Computed values

We ran r2SCAN+U on Ti3O5 (Cmcm) and found that its largest atomic moment is 0.69 μB, its magnetisation is 0.00 T and its lead of parallel spins over the best other order is -3 meV per magnetic atom.